Simulation summary

When an added W atom in a-Ti₄₇N₃₃O₂₀ (relaxed from the largest voids, mean over sites) is calculated with PBEsol on r²SCAN geometries (remark: the same calculation in r2SCAN missed its lab check; a learned potential made the glass; single hops understate the barrier to diffusion), the lowest barrier for a single hop is 1.55 eV and the saddle-point energy of the lowest-barrier hop relative to bulk W is 3.45 eV.
We ran PBEsol on rescaled r²SCAN geometries (VASP) on C substituting for P at an intrinsic stacking fault (ISF) on (111) in cubic InP (space group F4̄3m) (charge -1, relative to its site in the bulk on the polar fault's lower-energy side) (remark: not checked against measurements; uncertain by about 0.005 eV from the potential step across the fault) and found that its site energy at 0.4 Å from the fault center toward the anion face (hexagonal stacking) is 0.035 eV, its E_site at d = 3.0 Å from the fault center (cation-face side, hexagonal layer) is 0.038 eV and its site energy at 3.9 Å from the fault center toward the anion face (cubic stacking) is 0.011 eV.
When O interstitial at the Σ5 (310)[001] symmetric tilt grain boundary in CsCl-type RhAl (one solute atom per 0.84 nm²) is calculated with r2SCAN (remark: not checked against measurements), the Rice-Wang change in cleavage work per impurity atom (negative when embrittling), impurity left in place on cleavage is -0.44 eV, the change in work of separation per unit area (solute left in its as-cleaved position) is -0.08 J/m^2 and the free surface segregation energy of an interstitial solute relative to bulk RhAl, solute left in place on cleaving (< 0 when bound) is -3.44 eV.
We ran RPBE//rev-vdW-DF2 on the reaction Al(dmap)(CH3)2* → Al(dmap)(CH3)* + CH3* on Al/Ni-terminated NiAl(110) (dmap: 1-dimethylamino-2-propoxide) (remark: this method puts whole depositions too far uphill) and found that its ΔE_r (each adsorbed species calculated separately) is -0.14 eV.
When gaseous ScFCl2 (name: dichlorofluoroscandium) is calculated with ωB97M-V//ωB97X-D3(BJ), the chlorine 3p content of the orbital vacated by vertical electron removal is 97 % and the hole-orbital RMS radius (vertical ionisation) is 2.3 Å.
We ran harmonic transition-state theory on RPBE//rev-vdW-DF2 on the elementary step Si(CH₃)(CHCH₂)* → SiCHCH₂* + CH₃* on θ-CuAl₂(001) with Al termination and found that its log10 of the forward rate constant in s⁻¹ at 200 °C is -1.8, its log10 of the forward rate constant in s⁻¹ at 300 °C is 0.8, its log10 of the forward rate constant in s⁻¹ at 400 °C is 2.5 and its lg(k_rev/s⁻¹) at 300 °C, site-normalised, unit coverages is 4.5.
When the reaction of H₂PO₄⁻ with the SiGe oxide model cluster Ge(OH)₃-OSiH₃ in water that breaks the Ge–O bond (3 further explicit waters, etchant at 1 mol/L, associative path) is calculated with PBE0-D3(BJ)/SMD//B3LYP-D4 (remark: this method missed its lab check; the change with temperature is unreliable), the log10 of the reaction rate per bond in 1/s from the Eyring equation at 80 °C with 1 M etchant is 6.7 and the log10 of the reaction rate per bond in 1/s from the Eyring equation at 160 °C with 1 M etchant is 5.9.
When the reaction Ta(NMe2)5 → Ta(NMe2)4* + NMe2* (Ta(NMe2)5 = pentakis(dimethylamido)tantalum) at a full inhibitor layer of acetic acid (bound by AcOH → C2H3O2* + ½ H2; 7.6 per nm²) on bare Ru(0001) (1.57 nm² cell) is calculated with r²SCAN+rVV10 (remark: not checked against measurements; a surface atom is drawn up, over an unknown barrier; its electronic state is in doubt; the top may be a constrained point on the way into the layer), the E_TS − E(separated reactants) is 5.38 eV and the change in transition-state energy on inhibition, inhibited minus uninhibited, most favourable site on each surface is 7.70 eV.
When Al on the Hf sublattice paired with a missing O atom at the 180° ferroelectric domain wall on (100) in polar orthorhombic (Pca2₁) Hf₀.₅Zr₀.₅O₂ (with the tetragonal pattern reversed and the polar layers in register, cations ordered in planes that alternate along c, charge +1, defect at (0, 0, 0) and (-0.25, -0.25, 0.25) of the non-polar parent's cell, 3-fold O site, one defect per 51 Å² of wall) is calculated with r²SCAN on r²SCAN+rVV10 geometries (remark: not checked against measurements; the wall slides freely from some places; uncorrected for its images' field, which can attract the wall), the energy of attraction between the defect and the domain wall (negative if they repel) is 0.701 eV.
We ran PBEsol on substitutional Y at the Al site in an amorphous Al₂O₃ stack between Mo(110) electrodes with 6.2 extra O/nm² (2.4 Å from the electrode's outer plane at interface 1, at a site bonded to 5 O, 8.9×10¹³ per cm²) (remark: one site in one model; not checked against measurements) and found that its formation energy at the electrode's Fermi level (against hcp Y and fcc Al) is -0.85 eV.
When an O atom (bonded to 4 Zn; 2.80 Å from the defect) at interstitial H (charge +1; as a hydroxyl; nearest metals Zn at 2.5 Å, Zn at 2.5 Å, Zn at 2.5 Å, Zn at 2.9 Å and Ga at 2.9 Å) in amorphous oxide of Ga and Zn in the atomic ratio 1:2 is calculated with r2SCAN (remark: such values missed their lab check; a learned potential made the glass), the oxygen-17 quadrupolar coupling C_Q is -2.43 MHz and the quadrupole asymmetry parameter η is 0.59.
We ran r²SCAN+rVV10 on CO adsorbed on amorphous HfO2 with 6.7 OH per nm² (coverage 0.84 per nm², intact) (remark: not checked against measurements; one small patch, and a learned potential made the glass) and found that its binding energy to the surface (negative if bound) is -0.48 eV.
We ran transition-state theory on ωB97M-V//r²SCAN+rVV10 with a CCSD(T) cluster correction on the reaction H* + H* → H2(g) (recombinative desorption) at the two atoms of one dimer (Si-H and Si-H) on H-covered Si(001)-2×1, strained by −1.5% in its plane (2.29 nm² cell) (remark: r2SCAN+rVV10 missed its lab check on barriers) and found that its log10 k (k in s⁻¹) at 400 °C is -8.1, its log10 k (k in s⁻¹) at 600 °C is -3.2, its log10 k (k in s⁻¹) at 800 °C is -0.1 and its log10 k (k in s⁻¹) at 1000 °C is 2.1.
We ran PBEsol on the band of the C-H stretch of CH bonded to two C and Hf (5 modes per cell) at the reacting site after the step N-H* + HfCp(NMe2)3 → N-Hf(C5H5)(NMe2)2* + HNMe2 on NH₂/NH-terminated β-Si₃N₄(0001) (6.0 NH₂ nm⁻², 6.0 NH nm⁻²) (1.5 nm² cell) (remark: the product may have lower forms) and found that its bond length averaged over the stretching bonds is 1.092 Å.
We ran r2SCAN on Y on Al's site next to a vacancy of Al in wurtzite AlN (space group P63mc) (net spin 2 μB at charge +1 and 3 μB at charge 0, in a metastable form at charge +1) (remark: the same atoms are lower as another defect; may be a broken-symmetry spin state; the spin is unsure; this method missed its lab check) and found that its ε(+1/0) − E_v is 0.29 eV and its E_c − ε(+1/0) is 4.62 eV.
We ran r²SCAN+rVV10 on the reaction CH3* + H* → CH4(g) (recombinative desorption) at an atom of a step's edge and a top atom bonded to it (Si-CH3 and C-H) on otherwise H-covered 4H-SiC(000-1) with bilayer steps (2.62 nm² cell) and found that its ZPVE correction to the activation barrier is -0.14 eV and its zero-point energy correction to the reaction energy to the separated products is -0.09 eV.
When cyclo[CH₂CH₂CH₂CH₂CHCH](ads) → cyclo[CH₂CH₂CH₂CHCHCH](ads) + H(ads) on the Si-terminated (111) surface of C54-TiSi₂ is calculated with RPBE//rev-vdW-DF2 (remark: not checked against measurements), the ΔE_r (each adsorbed species calculated separately) is 0.47 eV.
When an O atom (bonded to 3 In and 1 Zn; 2.91 Å from the defect) at interstitial H (charge -1; as H on metal; nearest metals In at 1.9 Å, Zn at 2.0 Å, In at 2.0 Å, Ga at 3.2 Å and In at 3.5 Å) in a-InGaZnO (In:Ga:Zn = 4:1:1) is calculated with LAK on r²SCAN geometries (remark: such values missed their lab check; a learned potential made the glass; usually not the lowest form at this charge), the oxygen-17 quadrupolar coupling C_Q is 2.90 MHz.
When a Cl atom (bonded to Al of the surface) of reacted TiCl4 (split into Cl3Ti (on Al and O) and Cl (on Al)) on bare amorphous Al2O3 (coverage 0.90 per nm²) is calculated with PBEsol ΔSCF on r²SCAN+rVV10 geometries (remark: its lab check passed, but had no case like this; one small patch, and a learned potential made the glass; other products may be lower), the Cl 2p3/2 core-level binding energy (CLBE, from the surface's pre-adsorption vacuum level, aligned to one measured peak) is 204.28 eV.
We ran ωB97M-V//ωB97X-D3(BJ) on the bimolecular oxidative-addition reaction between RhH(CO)₃(g) and H₂(g) producing RhH₃(CO)₃(g) and found that its κ_Eckart (highest TS, 100 °C) is 1, its κ_Eckart (highest TS, 200 °C) is 1, its κ_Eckart (highest TS, 300 °C) is 1 and its κ_Eckart (highest TS, 400 °C) is 1.
When an O atom (neighbours Zn at 1.93 Å (which has 4 O), Zn at 2.06 Å (4 O), Zn at 2.07 Å (4 O), In at 2.18 Å (5 O); 2.58 Å from the defect) at an O vacancy (charge +2; the missing O was bonded to 2 In and 2 Zn; nearest metals In at 2.2 Å, Zn at 2.3 Å, Zn at 2.4 Å, In at 2.5 Å and In at 3.4 Å) in a-InGaZnO (In:Ga:Zn = 4:2:3) is calculated with HSE06 ΔSCF on r²SCAN geometries (remark: not checked against measurements; a learned potential made the glass; without the cell's charged background, about 0.2 eV higher per unit of positive charge), the ΔE_B(O 1s) with respect to the pristine-film O average is 0.11 eV.
When the aqueous cleavage of the Si-O bond of Si(OH)3-OH by HF with acetic acid (3 further explicit waters, etchant at 1 mol/L, its parts already together, associative path) is calculated with LC-ωPBE-D3(BJ)/SMD//B3LYP-D4 (remark: this method missed its lab check), the overall free-energy barrier ΔG‡ (25 °C, largest climb from the reactants or any earlier minimum) is 51.2 kJ/mol and the log10(k_Eyring/s⁻¹) per bond at 25 °C with 1 mol/L pre-associated etchant is 3.8.
When the reaction OH(surface) + HCl(g) → Cl(surface) + H2O(g) on hydroxylated wurtzite ZnO(0001) with 5.6 bridging OH per nm², after replacing 3.7 OH per nm² by Cl (1.08 nm² cell) is calculated with HSE06//r²SCAN+rVV10 (remark: not checked against measurements; the polar slab has an unscreened field), the mean reaction energy between zero coverage and this coverage is -1.08 eV and the mean differential reaction energy over the coverage step from 1.9 per nm² to this coverage is -0.98 eV.
We ran r²SCAN+rVV10 on one Kr atom in normal-density amorphous SiO₂ generated by bond switching (at one cell's lowest site, centred 2.85 Å from the nearest atom of the undisturbed glass, closest contact Kr to O 3.00 Å) (remark: not checked against measurements; the glass is a bond-switching model) and found that its incorporation energy relative to the isolated gas species (negative if bound) is -0.13 eV and its zero-point energy (ZPE) contribution to the energy of solution is 0.01 eV.
We ran B2GP-PLYP-D3(BJ)//ωB97X-D3(BJ) on gaseous TaO2H (name: hydridodioxotantalum) (remark: not checked against measurements; spin-contaminated) and found that its vertical ionization potential is 10.94 eV.
We ran RPBE on Mg substituting for Si at the Σ11 (113)[1-10] symmetric tilt grain boundary in fluorite CoSi2 (one solute atom per 0.94 nm²) (remark: not checked against measurements) and found that its min E_seg vs. substitutional solute in bulk CoSi₂ (E_seg < 0: segregation favored) is -1.02 eV.
When the isolated neutral S–Ta diatomic system (lowest electronic state found, classical scattering by the repulsive part of the potential, by centre-of-mass energy) is calculated with scalar-relativistic ωB97M-V (remark: not checked against measurements), the diffusion cross section at 100 eV is 4.05 Å², the diffusion cross section at 300 eV is 2.50 Å², the diffusion cross section at 1000 eV is 1.32 Å² and the diffusion cross section at 3000 eV is 0.678 Å².
We ran transition-state theory on r²SCAN+rVV10 on tetrakis(dimethylamido)hafnium adsorbed on a full inhibitor layer of bis(dimethylamino)dimethylsilane (bound by SiMe2(NMe2)2 + H* → SiC4H12N* + C2H7N; 2.0 per nm²) on amorphous TiO₂ surface with an OH density of 4.1 nm⁻² (1.46 nm² cell) (remark: not checked against measurements; one patch of a glass that a learned potential made; with estimated vibrations) and found that its activation energy for molecular desorption from the Arrhenius equation at 250 °C is 0.76 eV, its log10 of the prefactor of molecular desorption in s⁻¹ at 250 °C is 19.1, its log10 of the rate coefficient for molecular desorption in s⁻¹ at 150 °C is 10.0, its log10 of the rate coefficient for molecular desorption in s⁻¹ at 250 °C is 11.7 and its log10 of the rate coefficient for molecular desorption in s⁻¹ at 350 °C is 12.9.
When zinc diffusion via vacancies in cubic HfN (space group Fm3̄m) (on N's site, paired with a vacancy of N) is calculated with PBEsol on r²SCAN geometries (remark: not checked against measurements; activation energies built on it missed their lab check), the activation energy for migration in three dimensions is 3.51 eV and the peak energy of the highest impurity–vacancy exchange step, measured from the most strongly bound impurity–vacancy pair is 3.51 eV.
When interstitial K in α-GeTe (space group R3m) is calculated with r²SCAN+rVV10 (remark: the guest may have taken a host atom's site), the minimum K–Ge interatomic distance in charge state +1 is 3.04 Å.
When the elementary step AlH(CH₃)F* → AlHF* + CH₃* on Al-terminated γ-phase TiAl(110) is calculated with RPBE//rev-vdW-DF2 (remark: this method puts whole depositions too far uphill), the ΔE_r (each adsorbed species calculated separately) is 0.39 eV.
When tungsten replacing scandium in bixbyite Sc₂O₃ (on the 8a site with 6 O neighbours at a mean 2.12 Å) is calculated with r²SCAN with HSE06 band edges (remark: spin-orbit coupling matters here, and is left out; less sure for a partly filled d or f shell; the host's gap may be too narrow), the ε(+3/+2) − E_v is 2.60 eV, the E_c − ε(+3/+2) is 3.09 eV, the ε(+2/+1) − E_v is 3.43 eV, the E_c − ε(+2/+1) is 2.26 eV, the ε(+1/0) − E_v is 3.90 eV and the E_c − ε(+1/0) is 1.80 eV.